Computed values

Calculations on Mg$_5$MnPt$_6$ in Immm with DFT-PBEsol yield a near-Fermi-level density of states (DOS, window half-width ≈ 0.4 eV) of 0.273 states/eV per atom, a degree of spin polarisation around E$_F$ of -0.71 %, a VRH shear modulus G of 67.34 GPa, a Hill-averaged Young's modulus of 174.9 GPa, a largest atomic spin magnetic moment of 3.841 μB and a polycrystalline Poisson's ratio ν (Hill average) of 0.299. In the lab, La2Ti2O7 (monoclinic perovskite, P21) shows a band gap of 3.8 eV. With vdW-DF-cx, we obtain for La$_2$Ti$_2$O$_7$ in C2/m a calculated energy gap of 4.13 eV. With DFT-PBEsol, we obtain for Mg$_2$NbPd$_3$ in P4/mmm a bulk modulus B of 132 GPa. Calculations on the (010) surface of BaRh2Si2 in P21/c (6.6 Å film) with DFT-r2SCAN yield a near-Fermi-level density of states (DOS, window half-width ≈ 0.2 eV) of 0.493 states/eV per atom. Calculations on CaRuCoAs$_2$ in I-4m2 with DFT-PBEsol yield a lowest q = 0 optical phonon frequency ν$_{opt}$ (minus sign if imaginary) of 132.5 1/cm. Calculations on an atomically thin sheet of TiCr$_3$Te$_8$ in R-3m (1L) with DFT-HSE06 (remark: doubtful: this k-mesh is coarse for a metal) yield a WF of 5.54 eV. With HISS, we obtain for the (10-10) face of Sc$_4$Rh$_2$AuCu in R-3m (6.6 Å thick film) a calculated energy gap of 0.00 eV. With DFT-PBEsol, we obtain for the (11-20) surface of Ga4BP5 in R3m (7.4 Å film) an ionisation energy of 5.38 eV.